Simulation summary

DFT (r2SCAN) predicts that a two-dimensional (2D) nanosheet of ordered Hf0.75Zr0.25S0.5Se1.5 has a CBM depth below vacuum of 5.0 eV.

DFT (PBEsol) predicts that the Ag-Zn-Ga compound Ag5Zn2Ga4 (C2/m) has a bulk modulus B0 of 91 GPa.

r²SCAN+rVV10 predicts that the As2 In3 P1(100) surface (I-4m2) (8.5 Å film) has a CBM depth below vacuum of 4.0 eV.

AM05 predicts that chromium tetraphosphide (C2/c) (remark: doubtful: it includes the strain energy of another functional's geometry) has a ΔHf of -0.4 eV per atom.